clean α-Al₂O₃(0001) slab, surface Al atom (bonded to 3 O, and to Cl of the adsorbate; 0.4 Å above the adsorbate-free surface's top heavy atom; one of 3 alike) beside intact adsorbed ZrCl4, coverage 0.73 per nm²
functional: PBEsol ΔSCF on r2SCAN+rVV10 geometries
remark: its lab check passed, but had no case like this
Al 2p3/2 chemical shift referenced to the substrate's own Al 2p3/2 line: 0.45 eV